DFT results

| formula | symmetry | system | method | remark | magnetization M [μ_B/atom] | measured |
|---|---|---|---|---|---|---|
| copper(I) gallium oxide (CuGaO2) | P3m1, trigonal | - | GGA-PBEsol | - | 0.02 | - |
| Co2VSi | Fm-3m | - | TPSS | - | 0.75 | - |
| Sr2ZrRuO6 | I4/m | +1.2% biaxial strain in the (001) plane | GGA-PBEsol | - | 0.20 | - |
| MnGa2Al | Fm-3m | on the lattice of MnPt2Al | revPBE | - | 0.88 | - |
| LiMgFeF6 | P-31c, trigonal | - | PBE+U | - | 0.56 | - |
| RuCoNiAl | F-43m, cubic | - | GGA-PBE | - | 0.52 | - |
| Fe6PtGe | P4/mmm, tetragonal | -2.4% uniaxial strain along [001] | GGA-PBE | - | 1.81 | - |
| FeCo2CSn | P4/mmm, tetragonal | - | GGA-PBEsol | - | 0.45 | - |
| VSnSe4 | - | sheet | PW91 | - | 0.16 | - |
| CrWSb2 | P-3m1, trigonal | - | GGA-PBE | - | 0.94 | - |
| TaVSn2S6TeSe | P3m1, trigonal | +2.4% biaxial strain in the (0001) plane, other dimensions held | HSEsol | - | 0.13 | - |
| FePd2Pt | Fmmm | spins alternating (001) planes | BLYP | - | 0.00 | - |
| Ti2NbVO8 | Cm, monoclinic | - | PBE+U | - | 0.17 | - |
| Ca2TiVO6 | P4/mmm, tetragonal | at 6 GPa | LDA | doubtful | 0.00 | - |
| Cd4V2O7 | Cmce | - | r²SCAN | - | 0.00 | - |
| NaMnVF6 | P42nm, tetragonal | -0.5% biaxial strain in the (001) plane | HSEsol | - | 0.78 | - |
| MnGaSe2Br | P2/m | - | GGA-PBEsol | not the ground state | 0.96 | - |
| VNbO4 | Cmmm, orthorhombic | - | GGA-PBEsol | - | 0.30 | - |
| Fe2Pt3Ni3 | P4mm | -2% biaxial strain in the (001) plane | GGA-PBE | - | 1.16 | - |
| Fe2Pb | P63/mmc | - | GGA-PBE | - | 1.54 | - |
| TaNb2TiCo8 | P3m1, trigonal | - | GGA-PBE | - | 0.32 | - |
| CoNiSi | F-43m, cubic | on the lattice of PtNiSi | LDA (VWN) | - | 0.54 | - |
| RuNiAg | Fmm2 | - | r²SCAN | - | 0.72 | - |
| Rb2CuFeF6 | I4/mmm, tetragonal | - | r²SCAN | - | 0.00 | - |
| MoReSe3Te | P3m1, trigonal | at 6 GPa | rev-vdW-DF2 | - | 0.04 | - |
| NbReS2Se2 | P3m1, trigonal | - | rev-vdW-DF2 | - | 0.04 | - |
| Fe3InO6 | R3, rhombohedral | - | GGA-PBE | - | 0.50 | - |
| L12 Pt3Fe | Pm-3m, cubic | - | r²SCAN | not the ground state | 1.18 | Pt3Fe (disordered fcc, Fm-3m): saturation moment per atom 1 μB (disordered by cold working, low temperature) |
| Mn2Fe2PtNi5 | P4mm | - | RPBE | - | 1.61 | - |
| Mn2HfSnO6 | R3 | - | PBE+U | - | 0.00 | - |
| MnBi2Te4 | R-3m, rhombohedral | -3% uniaxial strain along [11-20] | PBE+D3(BJ) | - | 0.71 | - |
| CoAu2InSb | P3m1, trigonal | - | WC | - | 0.31 | - |